We ran HSE06 on Ba2MgBi2 in Cmc21 and found that its calculated Eg (direct) is 0.917 eV.

We ran GW (G0W0@HSE06) on C10H10Br4N2Pt in C2/m and found that its calculated Eg (direct) is 3.039 eV.

When C6H9N3Se2 in P21 is calculated with HSE06+D3, the calculated Eg (direct) is 2.080 eV.

When CsPbI3 (cesium lead iodide) in Cmcm is calculated with WC, the calculated Eg (direct) is 2.318 eV.

When CsKTi2O12I2 in C2 (+2.4% biaxial strain in the (001) plane) is calculated with HSE06, the calculated Eg (direct) is 3.760 eV, the strain energy is 4.082 meV atom⁻¹ and the mean in-plane normal stress in the tension-positive convention is 1.678 GPa.

We ran HSE12s on BaSr2Mg3O6 in C2 and found that its calculated Eg (direct) is 5.053 eV and its harmonic average of the effective mass of holes over crystal directions is 2.807 mₑ.

We ran r2SCAN on TiZr3SSe7 in P3m1 (+1.2% biaxial strain in the (0001) plane) and found that its calculated Eg (direct) is 0.457 eV.

When Cu2B2SSe3 in P1 is calculated with TASK, the calculated Eg (direct) is 2.066 eV.

We ran GW (G0W0@HSE06) on SnGeO4 in Cmmm and found that its calculated Eg (direct) is 3.750 eV.

We ran HSE06+D3 on C3H3BrN2O3 in P2_1/m (+1% biaxial strain in the (001) plane, other dimensions held) and found that its calculated Eg (direct) is 4.345 eV, its strain energy is -0.192 meV atom⁻¹ and its mean in-plane normal stress in the tension-positive convention is 0.188 GPa.

We ran HSE06 on Zn2GeSiP4 in I-4 and found that its calculated Eg (direct) is 2.098 eV and its harmonic average of the effective mass of holes over crystal directions is 0.315 mₑ.

When TaIrO4 in Pmn2_1 is calculated with HSE06, the calculated Eg (direct) is 0.674 eV.